r2SCAN gives tetragonal TiTaPd (P4/nmm, #129) a ΔH_f of -0.32 eV atom⁻¹.